DFT results

Task: estimate the DFT-PBEsol result for LaIrIn5 in P4/mmm.
Answer: basal-plane ρe-ph at 300 K 12.62 μΩ cm, c-axis electron-phonon resistivity at 300 K 18.75 μΩ cm, electron-phonon mass enhancement parameter λ 0.268 and electronic MFP λe (T = 300 K) 12.79 nm

Q: What does DFT-PBEsol give for MoRh6Sn in P4/mmm (same cell size and shape as MoRh6Ga)?
A: The basal-plane ρe-ph at 300 K is 11.92 μΩ cm, the c-axis electron-phonon resistivity at 300 K is 14.75 μΩ cm, the electron-phonon mass enhancement parameter λ is 0.300 and the electronic MFP λe (T = 300 K) is 8.168 nm.